Computed values

Formula, Space group, Method, Volume-normalized absorption cross section of a small nanosphere in water (400–700 nm) [μm²/μm³], Volume-normalized absorption cross section of a small nanosphere in water (700–1350 nm) [μm²/μm³]
tetragonal In₈Mg₂Pd, No. 123, DFT (r2SCAN), 5.5, 1.5